Computed values

Task: estimate the r2SCAN result for NaAuSb₂I₈ (C2/m).
Answer: magnetic moment 0.00 μB/atom

Q: What does r2SCAN give for LiPd4H5 (I4/m)?
A: The magnetic moment is 0.00 μB/atom.

Task: estimate the r2SCAN result for LiBeSi (lithium beryllium silicide) (P6₃/mmc).
Answer: magnetic moment 0.00 μB/atom

Q: What does optB86b-vdW give for NbO2Cl (Ama2)?
A: The magnetic moment is 0.00 μB/atom.